Computed values

According to LAK on r2SCAN geometries, a Ga atom (bonded to 4 O; 3.54 Å from the defect) at an O vacancy holding one H (charge -1; as H on metal; the missing O was bonded to 1 In, 1 Ga and 2 Zn; nearest metals Zn at 1.9 Å, Ga at 1.9 Å, In at 2.3 Å, Zn at 2.4 Å and Ga at 3.5 Å) in amorphous InGaZnO4 of low density (5.53 g/cm³) (remark: such values missed their lab check; a learned potential made the glass; it may ionize in a larger cell; metals trap two of the electrons, and in HSE06 such forms are almost never as stable as charge +1) has a quadrupole coupling C_Q of ⁷¹Ga of -18.8 MHz.